O2SnZn (P4mm) | DFT-LDA | effective mass of electrons 0.48 m0